First-principles data

Task: estimate the DFT (r2SCAN) result for the (100) surface of Sc4ZrO (C2/c) (ending in half a plane of O over Sc).
Answer: γ_surf 1.38 J/m²